Calculated properties

compound  space group  case  functional  remark  result
Ba3SrNb2O9  P-3m1  Lu substituting for Ba (12-fold site), 1 in 9  mBEEF  -  total magnetic moment per cell 0.999 μ_B; largest local spin magnetic moment μ_spin 0.133 μ_B
geikielite (TiMgO3)  -  Ir_Mg, substituted fraction x = 1/8  HLE16  -  total magnetic moment per cell 1 μ_B; largest local spin magnetic moment μ_spin 0.270 μ_B
CuSiO3  Pmma  Zn substituting for Cu, 1 in 8  rVV10  not the ground state  total magnetic moment per cell 7 μ_B; largest local spin magnetic moment μ_spin 0.666 μ_B
Sc2GeO5  C2/c  neutral Sc vacancy (site 3 of 3), 48-atom cell  r2SCAN meta-GGA  doubtful: two programs disagree under PBEsol  total magnetic moment per cell 3 μ_B
Rh3HfB  Pm-3m  neutral v_B, simulation box of 35 atoms  r2SCAN+rVV10  doubtful  total magnetic moment per cell 1.025 μ_B
CaCs2Cl2I2  I4/mmm  Te_Cl, substituted fraction x = 1/10  DFT (PBEsol)  -  total magnetic moment per cell 1 μ_B; largest local spin magnetic moment μ_spin 0.504 μ_B
Mn2Ge  P6_3/mmc  As_Mn (11-fold site), substituted fraction x = 1/24  DFT (PBEsol)  doubtful  total magnetic moment per cell 46.69 μ_B
BeZnTe2  I-42d  Ga substituting for Zn, 1 in 8  r2SCAN meta-GGA  doubtful  total magnetic moment per cell 0.111 μ_B; largest local spin magnetic moment μ_spin 0.030 μ_B
Ga4NP2As  P-4m2  Si_As, substituted fraction x = 1/4  DFT (PBEsol)  doubtful  total magnetic moment per cell 0.259 μ_B; largest local spin magnetic moment μ_spin 0.055 μ_B
ordered CoGe0.5Si0.5  R3  neutral v_Ge (site 2 of 2), simulation box of 32 atoms  DFT (PBEsol)  doubtful: the moment doesn't fit the electron count, so bands are partly filled on this k-mesh  total magnetic moment per cell 3.792 μ_B; largest local spin magnetic moment μ_spin 0.399 μ_B
cubic FeAgCs2Cl6  -  neutral v_Cl, simulation box of 40 atoms  SCAN+rVV10  not the ground state  total magnetic moment per cell 19 μ_B
rock-salt SrO  Fm-3m  Ir substituting for Sr, 1 in 27  MS-PBEl  -  total magnetic moment per cell 1 μ_B; largest local spin magnetic moment μ_spin 0.799 μ_B
AuCs4HCl2  P2/m  Se_Cl (site 1 of 2), substituted fraction x = 1/8  r2SCAN meta-GGA  -  total magnetic moment per cell 1 μ_B
VCs2F6  Fm-3m  Cr_V, substituted fraction x = 1/4  DFT (PBEsol)  -  total magnetic moment per cell 5 μ_B; largest local spin magnetic moment μ_spin 2.153 μ_B
KAuI4  P21/c  neutral K vacancy, 24-atom cell  r2SCAN meta-GGA  -  total magnetic moment per cell 1 μ_B; largest local spin magnetic moment μ_spin 0.133 μ_B
US2O9  P-1  N substituting for O (site 1 of 9), 1 in 18  DFT (PBEsol)  -  total magnetic moment per cell 1 μ_B; largest local spin magnetic moment μ_spin 0.394 μ_B